Calculated properties

| Formula | Space group | Case | Functional | DOS within ~0.2 eV of E_F [states/eV per atom] | Mean magnitude of the group velocity on the Fermi surface [10⁵ m/s] |
|---|---|---|---|---|---|
| CoNiAl2 | P4/mmm | at 1.5 GPa | DFT (PBE) | 0.579 | 3.665 |